First-principles data

Formula	Space group	Functional	Enthalpy of formation [eV/atom]
MoGa31Sn8Sb16Te7I	Cm	r2SCAN+rVV10	-0.13